According to LDA, a rock-salt MgO supercell with 8 of its 16 Mg atoms replaced by Cd (single stress-free SQS, space group P1, pseudocubic axes a ≤ b ≤ c, single-domain response at 0 K and constant strain) (remark: the same calculation in r2SCAN+rVV10 missed its lab check; the gap is narrow, which makes responses unsure; r2SCAN+rVV10 misses the rise in permittivity seen in real (Be,Mg)O films) has a smallest principal component of the static permittivity tensor of 19.1, a second-largest eigenvalue of the total (electronic + ionic) dielectric tensor of 21.6 and a maximum static dielectric eigenvalue ε_max of 25.2.
At the LDA level, perovskite-type NaTaO₃ ((110) film at +2% biaxial strain, space group Pna21, pseudocubic axes a ≤ b, single domain at 0 K and fixed strain) (remark: the same calculation in r2SCAN+rVV10 missed its lab check; functionals disagree on how polar it is; the cell is polar, so this may be a frozen ferroelectric's response; the soft mode is very sensitive to the pseudopotentials) shows a smallest principal component of the static permittivity tensor of 98.1, a second-largest eigenvalue of the total (electronic + ionic) dielectric tensor of 136 and a maximum static dielectric eigenvalue ε_max of 940.